Computed values

Task: estimate the r2SCAN+rVV10 result for the reaction O-Al(iBu)2* + H → O-Al(iBu)* + isobutane (ligand's removal by a hydrogen atom; following O-H* + Al(iBu)3 → O-Al(iBu)2* + isobutane; the grafted Al is bonded to one O and one OH of the surface) on α-cristobalite SiO2(101) with 4.9 single silanols per nm² (1.63 nm² cell) (remark: not checked against measurements; no other adsorption site was searched).
Answer: adsorption energy before reaction (negative if bound) -0.10 eV

Q: What does RPBE//r2SCAN+rVV10 give for the etch step (*Ge)Si(OH)3 + HCl(g) → *GeH + SiCl(OH)3(g) (HCl breaking the last Si-Ge back bond) on H-terminated Ge(111) (one H per surface Ge atom) (1.25 nm² cell) (remark: not checked against measurements)?
A: The adsorption energy before reaction (negative if bound) is -0.06 eV, the reaction energy (from the separated reactants to the separated products) is -0.87 eV, the reaction energy (from the separated reactants to the adsorbed products, before desorption) is -0.69 eV and the desorption energy of the gaseous product is -0.18 eV.

Q: What does RPBE//r2SCAN+rVV10 give for the etch step H2O2(g) → H2O (near the surface, with no covalent bond to it) + O (on the site's own Si and its neighbour Si), with the surface's Si-Si (the named bond) parted (the first reaction of H2O2 near the Si-Si chain bond of (*Si)(*SiH)2Si(OH)) on Si(110), with one H on each top Si atom (1.25 nm² cell) (remark: not checked against measurements)?
A: The adsorption energy before reaction (negative if bound) is -0.04 eV and the reaction energy (from the separated reactants to the product) is -4.21 eV.

Q: What does RPBE//r2SCAN+rVV10 give for the reaction WCl5 → WCl4* + Cl* (dissociative adsorption) on clean (110) surface of Ta (1.23 nm² cell) (remark: not checked against measurements)?
A: The adsorption energy before reaction (negative if bound) is -4.67 eV and the reaction energy (from the separated reactants to the product, at the best site found) is -5.19 eV.

Q: What does ωB97M-V//r2SCAN+rVV10 give for the reaction AsH2C(CH3)3(g) + Cl* → AsHC(CH3)3* + HCl(g) (exchange with a surface group; the molecule's H atom bonds to the surface group's Cl atom, and the rest of the molecule stays on the surface) at a surface In atom on otherwise clean InP(111)A-2×2 (a neighbouring P bears H, 1.80 nm² cell) (remark: not checked against measurements)?
A: The adsorption energy before reaction (negative if bound) is -0.96 eV, the reaction energy (from the separated reactants to the separated products) is 0.79 eV, the reaction energy (from the separated reactants to the adsorbed products, before desorption) is 0.54 eV and the desorption energy of the gaseous product is 0.24 eV.

Q: What does rev-vdW-DF2//r2SCAN+rVV10 give for the reaction HCl(g) → Cl* + H* (dissociative adsorption) at two atoms of one trimer (bare As and bare As) on clean InAs(111)B-(2×2) surface (1.92 nm² cell) (remark: not checked against measurements)?
A: The adsorption energy before reaction (negative if bound) is -0.27 eV, the reaction energy (from the separated reactants to the product) is 0.86 eV and the reaction energy (from the separated reactants to the product, at the best site found) is 0.86 eV.

Task: estimate the r2SCAN+rVV10 result for the reaction H2(g) + Cl* → H* + HCl(g) (exchange with a surface group; the molecule's H atom bonds to the surface group's Cl atom, and the rest of the molecule stays on the surface) at a surface Al atom on AlN(11-20) slab, otherwise clean (a neighbouring N bears H, 1.07 nm² cell) (remark: not checked against measurements).
Answer: adsorption energy before reaction (negative if bound) -0.33 eV and reaction energy (from the separated reactants to the separated products) 1.91 eV

Q: What does r2SCAN+rVV10 give for the reaction SiH2(g) → SiH2* (addition to dangling bonds; the Si atom bridges the two sites) at two bonded surface atoms (bare C and bare C) on otherwise H-covered diamond(110) (1.07 nm² cell) (remark: not checked against measurements; a structure isn't fully relaxed; one of the step's bonds has already formed)?
A: The adsorption energy before reaction (negative if bound) is -2.28 eV.

Task: estimate the rev-vdW-DF2//r2SCAN+rVV10 result for the reaction OH* + H2O2 → OOH* + H2O (surface group's replacement) on La₂O₃ (0001) (hexagonal, hydroxylated, 10.0 OH/nm²) (1.20 nm² cell) (remark: not checked against measurements).
Answer: adsorption energy before reaction (negative if bound) -1.17 eV and reaction energy (from the separated reactants to the separated products, at the best site found) -0.59 eV

Task: estimate the rev-vdW-DF2//r2SCAN+rVV10 result for the reaction OH* + tBuOH → OtBu* + H2O (surface group's replacement) on hydroxylated anatase TiO2(001), with 4.7 terminal OH per nm² (1.28 nm² cell) (remark: not checked against measurements).
Answer: adsorption energy before reaction (negative if bound) -0.88 eV, reaction energy (from the separated reactants to the separated products) -0.36 eV, reaction energy (from the separated reactants to the adsorbed products, before desorption) -0.57 eV and desorption energy of the gaseous product 0.21 eV

Task: estimate the HSE06-D3(BJ)//r2SCAN+rVV10 with a CCSD(T) cluster correction result for the reaction N-Zr(C5H5)(NH2)2* + NH3 → N-Zr(NH2)3* + CpH (co-reactant's ligand exchange; following N-H* + ZrCp(NMe2)3 → N-Zr(C5H5)(NMe2)2* + HNMe2 and then N-Zr(C5H5)(NMe2)2* + NH3 → N-Zr(C5H5)(NH2)(NMe2)* + HNMe2 and then N-Zr(C5H5)(NH2)(NMe2)* + NH3 → N-Zr(C5H5)(NH2)2* + HNMe2; the grafted Zr is bonded to one NH of the surface) on β-Si3N4(0001) with 6.0 NH2 and 6.0 NH per nm² (1.50 nm² cell) (remark: not checked against measurements).
Answer: adsorption energy before reaction (negative if bound) -0.77 eV, reaction energy (from the separated reactants to the separated products) 1.23 eV, reaction energy (from the separated reactants to the adsorbed products, before desorption) 0.89 eV and desorption energy of the gaseous product 0.34 eV

Q: What does rev-vdW-DF2//r2SCAN+rVV10 give for the reaction Ga(C2H5)3(g) → Ga(C2H5)2* + C2H5* (dissociative adsorption) at two atoms of one trimer (bare As and bare As) on clean GaAs(111)B-(2×2) surface (1.66 nm² cell) (remark: not checked against measurements)?
A: The adsorption energy before reaction (negative if bound) is -0.71 eV and the reaction energy (from the separated reactants to the product, at the best site found) is -1.09 eV.

Task: estimate the RPBE//r2SCAN+rVV10 result for the reaction N2H4(g) + Cl* → N2H3* + HCl(g) (exchange with a surface group; the molecule's H atom bonds to the surface group's Cl atom, and the rest of the molecule stays on the surface) at a surface Ga atom on otherwise uncovered (10-10) surface of GaN (a neighbouring N bears H, 1.32 nm² cell) (remark: not checked against measurements).
Answer: adsorption energy before reaction (negative if bound) -1.39 eV and reaction energy (from the separated reactants to the separated products) 0.70 eV

Task: estimate the ωB97M-V//r2SCAN+rVV10 result for the ligand transfer F* + PCl3 → Cl* + PFCl2, which hands Cl to a top Zn atom (originally bonded to 4 F and 1 O) on fluorinated ZnO(10-10) in the wurtzite structure, 11.9×10¹⁴ F/cm² (1.34 nm² cell) (remark: not checked against measurements; the surface is metastable, as it has a lower form).
Answer: adsorption energy before reaction (negative if bound) -0.57 eV, reaction energy (from the separated reactants to the adsorbed products, before desorption) -0.66 eV and reaction energy (from the separated reactants to the separated products, in the surface's lowest form found) -0.92 eV

Q: What does HSE06-D3(BJ)//r2SCAN+rVV10 give for the reaction SiH2Cl2 → SiH2Cl* + Cl* (dissociative adsorption) on bare α-Al2O3(0001) (1.37 nm² cell) (remark: not checked against measurements)?
A: The adsorption energy before reaction (negative if bound) is -1.09 eV, the reaction energy (from the separated reactants to the product) is -2.02 eV and the reaction energy (from the separated reactants to the product, at the best site found) is -2.58 eV.

Q: What does HSE06-D3(BJ)//r2SCAN+rVV10 give for the reaction PH3(g) → PH2* + H* (dissociative adsorption; PH2 goes to the N atom and H to the In atom) at two bonded surface atoms (bare In and bare N) on adsorbate-free InN(10-10) (1.61 nm² cell) (remark: not checked against measurements)?
A: The adsorption energy before reaction (negative if bound) is -1.23 eV and the reaction energy (from the separated reactants to the product) is -2.38 eV.

Q: What does rev-vdW-DF2//r2SCAN+rVV10 give for the etch step *Zr + *OH + HI(g) → *Zr-I + H2O(g) (HI turning OH into H2O) on hydroxylated monoclinic ZrO₂(001) (7.5 nm⁻² bridging OH) (1.07 nm² cell) (remark: not checked against measurements)?
A: The adsorption energy before reaction (negative if bound) is -0.41 eV, the reaction energy (from the separated reactants to the separated products) is 0.15 eV, the reaction energy (from the separated reactants to the adsorbed products, before desorption) is -0.89 eV and the desorption energy of the gaseous product is 1.04 eV.

Q: What does rev-vdW-DF2//r2SCAN+rVV10 give for the reaction O-H* + GaCl3 → O-GaCl2* + HCl (first ligand exchange) on hydroxylated rutile SnO2(110), with 4.7 terminal OH and 4.7 bridging OH per nm² (1.29 nm² cell) (remark: not checked against measurements; other bonds change too; sensitive to the slab's thickness)?
A: The adsorption energy before reaction (negative if bound) is -1.52 eV.

Task: estimate the RPBE//r2SCAN+rVV10 result for the ligand transfer F* + HI → I* + HF, which hands I to the added Zr atom (originally bonded to 6 F) on (100) surface of β-ZrF₄ with one ZrF₄ unit added (1.54 nm² cell) (remark: not checked against measurements).
Answer: adsorption energy before reaction (negative if bound) 0.10 eV, reaction energy (from the separated reactants to the separated products) 0.55 eV, reaction energy (from the separated reactants to the adsorbed products, before desorption) 0.38 eV and desorption energy of the gaseous product 0.17 eV

Q: What does HSE06-D3(BJ)//r2SCAN+rVV10 with a ωB97M-V cluster correction give for the etch step Cl(g) → Cl (on its neighbour Si), with none of the surface's bonds parted (the first reaction of Cl• near the Ge-Si back bond of (*Si)2(*SiCl)GeCl) on Si₀.₅Ge₀.₅(100) (2×1) reconstruction with one Cl on each atom of the dimers (near the site: one Si atom starts bonded to Si at 2.35, Ge at 2.38, Ge at 2.40, Ge at 2.40 Å, 1.22 nm² cell) (remark: not checked against measurements; one random arrangement of the alloy; without the halogen atom's spin-orbit coupling)?
A: The adsorption energy before reaction (negative if bound) is -0.21 eV.

Q: What does HSE06-D3(BJ)//r2SCAN+rVV10 give for the ligand transfer F* + SOCl2 → Cl* + SOFCl, which hands Cl to a top Sc atom (originally bonded to 5 F) on ScF₃(100) at its fivefold site (1.62 nm² cell) (remark: not checked against measurements)?
A: The adsorption energy before reaction (negative if bound) is -1.19 eV, the reaction energy (from the separated reactants to the separated products) is 0.02 eV, the reaction energy (from the separated reactants to the adsorbed products, before desorption) is -0.57 eV and the desorption energy of the gaseous product is 0.60 eV.

Task: estimate the ωB97M-V//r2SCAN+rVV10 result for the ligand transfer F* + AlCl2(CH3) → Cl* + AlFCl(CH3), which hands Cl to a top Al atom (originally bonded to 4 F and 2 O) on non-crystalline AlOF (1.39 nm² cell) (remark: not checked against measurements; one site of one small amorphous model; the starting site has a lower form).
Answer: adsorption energy before reaction (negative if bound) -1.70 eV, reaction energy (from the separated reactants to the separated products) 0.04 eV, reaction energy (from the separated reactants to the adsorbed products, before desorption) -1.46 eV and desorption energy of the gaseous product 1.50 eV

Task: estimate the rev-vdW-DF2//r2SCAN+rVV10 result for the reaction WF6 → WF5* + F* (dissociative adsorption) on bare Au(111) (1.16 nm² cell) (remark: not checked against measurements).
Answer: adsorption energy before reaction (negative if bound) -0.24 eV

Q: What does RPBE//r2SCAN+rVV10 give for the reaction Bi(CH3)3(g) → Bi(CH3)2* + CH3* (dissociative adsorption; Bi(CH3)2 goes to the P atom and CH3 to the Ga atom) at two bonded surface atoms (bare Ga and bare P) on clean GaP(110) slab (1.25 nm² cell) (remark: not checked against measurements)?
A: The adsorption energy before reaction (negative if bound) is -0.01 eV and the reaction energy (from the separated reactants to the product) is -0.33 eV.